First-principles data

1. AlGaSe₆Zn₃ (R3): DFT-r2SCAN shear modulus 26.1 GPa, Young's modulus 66.0 GPa, Poisson ratio 0.26, density 4.83 g/cm³, hydrostatic bulk modulus 45.9 GPa, universal anisotropy index 0.21
2. Cs₂F₆NiSr (Fm3̄m): r2SCAN+U formation energy -3.17 eV per atom
3. AgCr₂S₄ (Fd3̄m): DFT-r2SCAN (remark: metallic, and in good metals electrons carry most of the heat) bulk over shear modulus 3.86, longitudinal sound speed 5.19 km/s, transverse sound speed 2.28 km/s, mean sound speed 2.57 km/s, Debye temperature 289 K, minimum lattice thermal conductivity 0.77 W/(m K)
4. Hf2CuGa3 (R-3m): DFT-r2SCAN unscreened plasma energy of free electrons 3.75 eV, least unscreened plasma energy over polarisations 3.43 eV, lowest plasmon 16.10 eV, sunlight absorbed by an opaque piece 46 %, daylight through a 10 nm film 24 %, width of hyperbolic range 0.00 eV